Simulation summary

| Crystal | Case | Functional | Remark | Result |
|---|---|---|---|---|
| two H at a single O vacancy site in amorphous In Zn oxide with In and Zn in the atomic ratio 1:2 | electron chemical potential at the CBM, 7 sampled sites that can bind excess electrons | HISS | a learned potential made the glass; not checked against measurements | share of sites whose stable charge is +2 100 % |
| an O vacancy holding two H in amorphous In-Zn oxide (In:Zn = 1:5) | 6 sampled sites that can trap electrons, Fermi level at the conduction band minimum | r2SCAN | a learned potential made the glass; not checked against measurements | share of sites whose stable charge is +2 100 % |
| oxygen vacancy (V_O) in amorphous indium gallium zinc oxide with In:Ga:Zn = 1:2:1 | electron chemical potential at the CBM, 32 sampled sites that can bind excess electrons | r2SCAN | a learned potential made the glass; not checked against measurements | share of sites whose stable charge is +2 53 %; share of sites whose stable charge is 0 47 % |
| an O vacancy in amorphous In2O3 | 21 sampled sites that can trap electrons, Fermi level at the conduction band minimum | HISS | a learned potential made the glass; not checked against measurements | share of sites whose stable charge is +2 76 %; share of sites whose stable charge is 0 24 % |